Simulation summary

1. VPbO2 in R-3m, +2% uniaxial strain along [11-20]: r2SCAN (remark: doubtful: the cells may be in different spin or electronic states, so their differences needn't come from the stated change) average DOS within approximately ±0.2 eV of the Fermi level 0.467 states/eV per atom, Fermi velocity averaged over the Fermi surface 3.706 10⁵ m/s, DOS spin polarization near E_F 84.09 %, strain energy per atom -3.697 meV per atom, uniaxial stress σ (positive in tension) 0.775 GPa
2. Cu₂PdZn₄ in I4/mmm: optB86b-vdW average DOS within approximately ±0.2 eV of the Fermi level 0.255 states/eV per atom